amorphous InGaZnO4 of low density (4.75 g/cm³), H atom (neighbours Zn at 1.75 Å (which has 3 O), In at 1.98 Å (4 O), In at 2.02 Å (4 O); nearest O at 2.55 and 2.61 Å) at an O vacancy holding one H (charge 0; as H on metal; the missing O was bonded to 3 In; nearest metals In at 1.8 Å, In at 2.0 Å, In at 2.2 Å, Zn at 3.1 Å and Zn at 3.3 Å) by r2SCAN meta-GGA (remark: not checked against measurements; a learned potential made the glass; it may ionize in a larger cell; this form is never the stable one in HSE06) -> isotropic ¹H hyperfine coupling 160 MHz, principal ¹H hyperfine value (smallest in size) 155 MHz, principal ¹H hyperfine value (middle in size) 156 MHz, principal ¹H hyperfine value (largest in size) 170 MHz
amorphous In-Zn mixed oxide with a molar In-to-Zn ratio of 2:1, O atom (bonded to 4 In at 2.05 to 2.23 Å), undefected host, quenched structure no. 8 by LAK on r2SCAN geometries (remark: such values missed their lab check; a learned potential made the glass; the sign means little, as η is near 1) -> quadrupole coupling C_Q of ¹⁷O 1.73 MHz
CH2C(O)CHCO* → CHC(O)CHCO* + H* on Rh(100) by RPBE//rev-vdW-DF2 -> activation barrier from the adsorbed reactant 0.94 eV
hydroxylated rutile SnO2(110) with 4.7 on-top OH and 4.7 bridging OH per square nanometre, reaction O-H* + O-SnMe(NMe2)2* → (O)2SnMe(NMe2)* + HNMe2 (later ligand exchange; following O-H* + SnMe(NMe2)3 → O-SnMe(NMe2)2* + HNMe2; the grafted Sn is bonded to one O and one OH of the surface), 1.29 nm² slab cell by r2SCAN+rVV10 (remark: this method missed its lab check on barriers; other bonds change too; sensitive to the slab's thickness) -> reverse barrier (from the adsorbed products) 0.42 eV, overall barrier (largest rise from any state to a later one, desorption included) 0.88 eV